Calculated properties

[DFT-PBEsol] rhombohedral Ga4AlP2As3 (R3m, No. 160): bulk modulus = 76 GPa
[hybrid DFT (HSE06)] tetragonal Nb3IrNi2 (P4/mmm, No. 123): bulk modulus = 225 GPa